First-principles data

Task: estimate the r2SCAN+rVV10//rev-vdW-DF2 result for Ru(CO)$_{5}$ adsorption on Ru/Si-terminated CsCl-type RuSi(110) (remark: the same calculation in rev-vdW-DF2 missed its lab check on binding energies).
Answer: harmonic free energy of adsorption at 10 Pa (200 °C) -0.79 eV, harmonic free energy of adsorption at 10 Pa (300 °C) -0.51 eV and harmonic free energy of adsorption at 10 Pa (400 °C) -0.22 eV

Q: What does r2SCAN+rVV10//rev-vdW-DF2 give for HfBr$_{3}$ adsorbed on the Si-terminated HfSi(210) surface (b < c < a) (remark: the same calculation in rev-vdW-DF2 missed its lab check on binding energies)?
A: The harmonic free energy of adsorption at 10 Pa (200 °C) is -2.71 eV, the harmonic free energy of adsorption at 10 Pa (300 °C) is -2.43 eV and the harmonic free energy of adsorption at 10 Pa (400 °C) is -2.15 eV.

Q: What does rev-vdW-DF2 give for PH$_{3}$ on the mixed aluminum/nickel-terminated NiAl (110) surface (remark: this method missed its lab check on binding energies)?
A: The harmonic free energy of adsorption at 10 Pa (200 °C) is 0.23 eV, the harmonic free energy of adsorption at 10 Pa (300 °C) is 0.45 eV and the harmonic free energy of adsorption at 10 Pa (400 °C) is 0.67 eV.

Task: estimate the rev-vdW-DF2 result for EtCpH adsorbed on Ru(10-15) (EtCpH: 1-ethylcyclopentadiene) (remark: this method missed its lab check on binding energies).
Answer: harmonic free energy of adsorption at 10 Pa (200 °C) -1.63 eV, harmonic free energy of adsorption at 10 Pa (300 °C) -1.34 eV and harmonic free energy of adsorption at 10 Pa (400 °C) -1.05 eV

Task: estimate the rev-vdW-DF2 result for adsorbed Zn atom on Ir(111) (remark: this method missed its lab check on binding energies).
Answer: harmonic free energy of adsorption at 10 Pa (200 °C) -0.76 eV, harmonic free energy of adsorption at 10 Pa (300 °C) -0.56 eV and harmonic free energy of adsorption at 10 Pa (400 °C) -0.36 eV

Task: estimate the rev-vdW-DF2 result for SiBr3CH3 adsorbed on Si-terminated Mo3Si(110) (remark: this method missed its lab check on binding energies; an adsorbed state has a lower form, perhaps behind a barrier).
Answer: harmonic free energy of adsorption at 10 Pa (200 °C) 0.64 eV, harmonic free energy of adsorption at 10 Pa (300 °C) 0.89 eV and harmonic free energy of adsorption at 10 Pa (400 °C) 1.15 eV

Task: estimate the rev-vdW-DF2 result for AlHCl2 adsorbed on Cu(111) (remark: this method missed its lab check on binding energies).
Answer: harmonic free energy of adsorption at 10 Pa (200 °C) -0.20 eV, harmonic free energy of adsorption at 10 Pa (300 °C) 0.04 eV and harmonic free energy of adsorption at 10 Pa (400 °C) 0.29 eV

Task: estimate the r2SCAN+rVV10//rev-vdW-DF2 result for WOCl$_{4}$ adsorbed on the W(110) surface (remark: the same calculation in rev-vdW-DF2 missed its lab check on binding energies; some starts fell apart, so it may be short-lived).
Answer: harmonic free energy of adsorption at 10 Pa (200 °C) -3.92 eV, harmonic free energy of adsorption at 10 Pa (300 °C) -3.64 eV and harmonic free energy of adsorption at 10 Pa (400 °C) -3.36 eV

Q: What does optB88-vdW//rev-vdW-DF2 give for CH4 adsorbed on Si-terminated TiSi(210) (axes b < c < a) (remark: the same calculation in rev-vdW-DF2 missed its lab check on binding energies)?
A: The harmonic free energy of adsorption at 10 Pa (200 °C) is 0.70 eV, the harmonic free energy of adsorption at 10 Pa (300 °C) is 0.89 eV and the harmonic free energy of adsorption at 10 Pa (400 °C) is 1.07 eV.

Task: estimate the rev-vdW-DF2 result for SiCl$_{2}$I$_{2}$ on Si-terminated tetragonal MoSi$_{2}$(112) (remark: this method missed its lab check on binding energies; an adsorbate has partly split).
Answer: harmonic free energy of adsorption at 10 Pa (200 °C) 0.29 eV, harmonic free energy of adsorption at 10 Pa (300 °C) 0.53 eV and harmonic free energy of adsorption at 10 Pa (400 °C) 0.78 eV

Task: estimate the rev-vdW-DF2 result for RhF$_{6}$ adsorbed on the Rh(111) surface (remark: this method missed its lab check on binding energies).
Answer: harmonic free energy of adsorption at 10 Pa (200 °C) -2.88 eV, harmonic free energy of adsorption at 10 Pa (300 °C) -2.64 eV and harmonic free energy of adsorption at 10 Pa (400 °C) -2.41 eV

Task: estimate the RPBE//rev-vdW-DF2 result for HI adsorbed on the Mo(321) surface (remark: the same calculation in rev-vdW-DF2 missed its lab check on binding energies).
Answer: harmonic free energy of adsorption at 10 Pa (200 °C) 0.67 eV, harmonic free energy of adsorption at 10 Pa (300 °C) 0.89 eV and harmonic free energy of adsorption at 10 Pa (400 °C) 1.11 eV

Q: What does RPBE//rev-vdW-DF2 give for SiCl$_{2}$/Mo$_{5}$Si$_{3}$(110) (Si-terminated) (remark: the same calculation in rev-vdW-DF2 missed its lab check on binding energies)?
A: The harmonic free energy of adsorption at 10 Pa (200 °C) is -0.52 eV, the harmonic free energy of adsorption at 10 Pa (300 °C) is -0.26 eV and the harmonic free energy of adsorption at 10 Pa (400 °C) is -0.01 eV.

Task: estimate the rev-vdW-DF2 result for atomic F adsorbed on Si-terminated C49-TiSi2(021) (axes a < c < b) (remark: this method missed its lab check on binding energies).
Answer: harmonic free energy of adsorption at 10 Pa (200 °C) -4.19 eV, harmonic free energy of adsorption at 10 Pa (300 °C) -3.98 eV and harmonic free energy of adsorption at 10 Pa (400 °C) -3.77 eV

Task: estimate the optB88-vdW//rev-vdW-DF2 result for Hdmap adsorbed on Ni/Si-terminated NiSi(010) (axes b < a < c) (Hdmap: 1-dimethylamino-2-propanol) (remark: the same calculation in rev-vdW-DF2 missed its lab check on binding energies).
Answer: harmonic free energy of adsorption at 10 Pa (200 °C) 0.03 eV, harmonic free energy of adsorption at 10 Pa (300 °C) 0.32 eV and harmonic free energy of adsorption at 10 Pa (400 °C) 0.62 eV

Task: estimate the r2SCAN+rVV10//rev-vdW-DF2 result for AlHF$_{2}$ on the mixed aluminum/cobalt-terminated CoAl (110) surface (remark: the same calculation in rev-vdW-DF2 missed its lab check on binding energies; the slab's lower magnetic state isn't used).
Answer: harmonic free energy of adsorption at 10 Pa (200 °C) -1.78 eV, harmonic free energy of adsorption at 10 Pa (300 °C) -1.52 eV and harmonic free energy of adsorption at 10 Pa (400 °C) -1.27 eV

Q: What does r2SCAN+rVV10//rev-vdW-DF2 give for W(CO)6 adsorbed on Si-terminated tetragonal WSi2(112) (remark: the same calculation in rev-vdW-DF2 missed its lab check on binding energies)?
A: The harmonic free energy of adsorption at 10 Pa (200 °C) is 0.49 eV, the harmonic free energy of adsorption at 10 Pa (300 °C) is 0.79 eV and the harmonic free energy of adsorption at 10 Pa (400 °C) is 1.08 eV.

Q: What does optB88-vdW//rev-vdW-DF2 give for C$_{2}$H$_{2}$/TaSi$_{2}$(10-12) (Si-terminated) (remark: the same calculation in rev-vdW-DF2 missed its lab check on binding energies)?
A: The harmonic free energy of adsorption at 10 Pa (200 °C) is -1.28 eV, the harmonic free energy of adsorption at 10 Pa (300 °C) is -1.01 eV and the harmonic free energy of adsorption at 10 Pa (400 °C) is -0.75 eV.

Task: estimate the r2SCAN+rVV10//rev-vdW-DF2 result for ZnCl$_{2}$ adsorbed on the Co(0001) surface (remark: the same calculation in rev-vdW-DF2 missed its lab check on binding energies; some starts fell apart, so it may be short-lived).
Answer: harmonic free energy of adsorption at 10 Pa (200 °C) -0.67 eV, harmonic free energy of adsorption at 10 Pa (300 °C) -0.45 eV and harmonic free energy of adsorption at 10 Pa (400 °C) -0.23 eV

Task: estimate the optB88-vdW//rev-vdW-DF2 result for Al(CH$_{3}$CH(CH$_{2}$)CH$_{3}$)3 adsorbed on a (100)-oriented, aluminum-terminated RuAl substrate (remark: the same calculation in rev-vdW-DF2 missed its lab check on binding energies).
Answer: harmonic free energy of adsorption at 10 Pa (200 °C) -0.13 eV, harmonic free energy of adsorption at 10 Pa (300 °C) 0.19 eV and harmonic free energy of adsorption at 10 Pa (400 °C) 0.50 eV

Task: estimate the optB88-vdW//rev-vdW-DF2 result for PH$_{3}$/NiSi$_{2}$(111) (Si-terminated) (remark: the same calculation in rev-vdW-DF2 missed its lab check on binding energies).
Answer: harmonic free energy of adsorption at 10 Pa (200 °C) 0.75 eV, harmonic free energy of adsorption at 10 Pa (300 °C) 0.96 eV and harmonic free energy of adsorption at 10 Pa (400 °C) 1.18 eV

Q: What does r2SCAN+rVV10//rev-vdW-DF2 give for NH3 adsorbed on N-terminated ε-TaN(10-11) (remark: the same calculation in rev-vdW-DF2 missed its lab check on binding energies)?
A: The harmonic free energy of adsorption at 10 Pa (200 °C) is -0.68 eV, the harmonic free energy of adsorption at 10 Pa (300 °C) is -0.46 eV and the harmonic free energy of adsorption at 10 Pa (400 °C) is -0.24 eV.

Task: estimate the rev-vdW-DF2 result for MoOBr2 adsorbed on Mo/N-terminated β-Mo2N(001) (remark: this method missed its lab check on binding energies; some starts fell apart, so it may be short-lived).
Answer: harmonic free energy of adsorption at 10 Pa (200 °C) -3.36 eV, harmonic free energy of adsorption at 10 Pa (300 °C) -3.05 eV and harmonic free energy of adsorption at 10 Pa (400 °C) -2.75 eV

Task: estimate the rev-vdW-DF2 result for SiCl$_{2}$F$_{2}$* on Si-terminated PtSi(011) (setting with b < a < c) (remark: this method missed its lab check on binding energies).
Answer: harmonic free energy of adsorption at 10 Pa (200 °C) 0.88 eV, harmonic free energy of adsorption at 10 Pa (300 °C) 1.11 eV and harmonic free energy of adsorption at 10 Pa (400 °C) 1.34 eV

Q: What does rev-vdW-DF2 give for AlHCl$_{2}$/Al$_{3}$Ti(110) (Al-terminated) (remark: this method missed its lab check on binding energies)?
A: The harmonic free energy of adsorption at 10 Pa (200 °C) is -0.65 eV, the harmonic free energy of adsorption at 10 Pa (300 °C) is -0.39 eV and the harmonic free energy of adsorption at 10 Pa (400 °C) is -0.13 eV.

Q: What does optB88-vdW//rev-vdW-DF2 give for Sc(acac)3 adsorbed on Sc/Si-terminated ScSi(010) (axes c < a < b) (acac: acetylacetonate) (remark: the same calculation in rev-vdW-DF2 missed its lab check on binding energies; the program warned about an electronic state)?
A: The harmonic free energy of adsorption at 10 Pa (200 °C) is -4.14 eV, the harmonic free energy of adsorption at 10 Pa (300 °C) is -3.77 eV and the harmonic free energy of adsorption at 10 Pa (400 °C) is -3.39 eV.

Q: What does r2SCAN+rVV10//rev-vdW-DF2 give for an Al(C$_{2}$H$_{5}$)I$_{2}$ adsorbate on γ-phase TiAl(110) with Al termination (remark: the same calculation in rev-vdW-DF2 missed its lab check on binding energies; some starts fell apart, so it may be short-lived; the slab's lower magnetic state isn't used)?
A: The harmonic free energy of adsorption at 10 Pa (200 °C) is -0.69 eV, the harmonic free energy of adsorption at 10 Pa (300 °C) is -0.40 eV and the harmonic free energy of adsorption at 10 Pa (400 °C) is -0.13 eV.

Task: estimate the RPBE//rev-vdW-DF2 result for Al(N(CH3)2)2Cp adsorbed on Al-terminated θ-CuAl2(001) (remark: the same calculation in rev-vdW-DF2 missed its lab check on binding energies).
Answer: harmonic free energy of adsorption at 10 Pa (200 °C) 0.66 eV, harmonic free energy of adsorption at 10 Pa (300 °C) 0.99 eV and harmonic free energy of adsorption at 10 Pa (400 °C) 1.32 eV

Task: estimate the r2SCAN+rVV10//rev-vdW-DF2 result for CH$_{3}$Br on the mixed nitrogen/titanium-terminated TiN (100) surface (remark: the same calculation in rev-vdW-DF2 missed its lab check on binding energies).
Answer: harmonic free energy of adsorption at 10 Pa (200 °C) 0.52 eV, harmonic free energy of adsorption at 10 Pa (300 °C) 0.73 eV and harmonic free energy of adsorption at 10 Pa (400 °C) 0.94 eV

Q: What does rev-vdW-DF2 give for (CH3)2NNH2(ads) on HfN(100) with Hf/N termination (remark: this method missed its lab check on binding energies; the program warned about an electronic state)?
A: The harmonic free energy of adsorption at 10 Pa (200 °C) is -0.05 eV, the harmonic free energy of adsorption at 10 Pa (300 °C) is 0.23 eV and the harmonic free energy of adsorption at 10 Pa (400 °C) is 0.50 eV.

Q: What does rev-vdW-DF2 give for N2O adsorbed on Pt(111) (remark: this method missed its lab check on binding energies)?
A: The harmonic free energy of adsorption at 10 Pa (200 °C) is 0.85 eV, the harmonic free energy of adsorption at 10 Pa (300 °C) is 1.06 eV and the harmonic free energy of adsorption at 10 Pa (400 °C) is 1.26 eV.

Q: What does RPBE//rev-vdW-DF2 give for CH$_{3}$CHCHCCH on the mixed aluminum/iridium-terminated IrAl (110) surface (remark: the same calculation in rev-vdW-DF2 missed its lab check on binding energies)?
A: The harmonic free energy of adsorption at 10 Pa (200 °C) is 0.01 eV, the harmonic free energy of adsorption at 10 Pa (300 °C) is 0.33 eV and the harmonic free energy of adsorption at 10 Pa (400 °C) is 0.65 eV.